Simulation summary

## Ba8In8O19 [Cm], O vacancy, site 4b at 0.22 0.11 0.26
DD-RSH-CAM results
remark: further charges may be stable
trap level Et − Ev (2+/1+): 0.89 eV
trap depth Ec − Et (2+/1+): 2.52 eV
trap level Et − Ev (1+/0): 1.49 eV
trap depth Ec − Et (1+/0): 1.93 eV
trap level Et − Ev (0/2-): 3.08 eV
trap depth Ec − Et (0/2-): 0.33 eV

## Ag2ScInO4 [P-3m1], F on O's site, site 2d at 1/3 2/3 0.08
r2SCAN with HSE06 band edges results
trap level Et − Ev (1+/0): 2.13 eV
trap depth Ec − Et (1+/0): 0.05 eV

## LaBi3Se6 [P21/m], Bi on Se's site, site 2e at 0.57 0.25 0.4
DD-RSH-CAM results
trap level Et − Ev (1+/0): 0.18 eV
trap depth Ec − Et (1+/0): 1.41 eV
trap level Et − Ev (0/1-): 0.42 eV
trap depth Ec − Et (0/1-): 1.17 eV

## InAlTe3 [No. 9], In-site vacancy
HSE06 results
trap level Et − Ev (2-/3-): 1.25 eV
trap depth Ec − Et (2-/3-): 0.35 eV

## c-BN, O–vacancy defect pair (O_N–V_N)
r2SCAN results
remark: O_N–v_N(-2) can rearrange into a lower defect; O_N–v_N(-2) has rearranged away from the named sites; O_N–v_N can rearrange into a lower defect; at or just beyond a band edge in HSE06
trap level Et − Ev (0/2-): 5.52 eV

## Ba3Nb2O2(PO4)4 [No. 2], N incorporated on the O sublattice, Wyckoff position 2i (0.05, 0.19, 0.22)
r2SCAN with HSE06 band edges results
trap level Et − Ev (2+/1+): 1.49 eV
trap depth Ec − Et (2+/1+): 3.41 eV
trap level Et − Ev (1+/0): 1.67 eV
trap depth Ec − Et (1+/0): 3.23 eV
trap level Et − Ev (0/1-): 2.03 eV
trap depth Ec − Et (0/1-): 2.86 eV

## wurtzite GaN, C–Cd defect pair (C_Ga–Cd_Ga)
r2SCAN results
trap level Et − Ev (1+/0): 0.41 eV

## GeSiS3 [P21/c], interstitial S
HSE06 results
trap level Et − Ev (2+/0): 0.69 eV
trap depth Ec − Et (2+/0): 2.20 eV
trap level Et − Ev (0/2-): 1.36 eV
trap depth Ec − Et (0/2-): 1.54 eV

## Sr2Si2Se5 [No. 14], Si-site vacancy, 4e (0.49, 0.02, 0.69)
r2SCAN+rVV10 with HSE06 band edges results
remark: further charges may be stable
trap level Et − Ev (2-/3-): 2.20 eV
trap depth Ec − Et (2-/3-): 0.65 eV
trap level Et − Ev (3-/4-): 2.31 eV
trap depth Ec − Et (3-/4-): 0.53 eV

## Aurivillius-phase SrBi2Ta2O9 [No. 36], Bi antisite on the Ta site
r2SCAN with HSE06 band edges results
trap level Et − Ev (0/2-): 2.25 eV
trap depth Ec − Et (0/2-): 1.50 eV

## wurtzite AlN [P63mc], Ge on Al's site next to Ge on Al's site
r2SCAN results
trap level Et − Ev (2+/0): 3.52 eV

## NdGa3(BO3)4 [R32], interstitial O
HSE06 results
remark: further charges may be stable; 4f levels left out
trap level Et − Ev (0/1-): 2.44 eV
trap depth Ec − Et (0/1-): 4.20 eV
trap level Et − Ev (1-/2-): 2.94 eV
trap depth Ec − Et (1-/2-): 3.71 eV